- CaCrNpO$_{6}$ (calcium chromium neptunium oxide) [C2/c]: DFT (r2SCAN) total magnetic moment per atom 0.33 μ_B/atom
- Ra3MnPaS6 [R-3c]: r²SCAN+rVV10 total magnetic moment per atom 0.00 μ_B/atom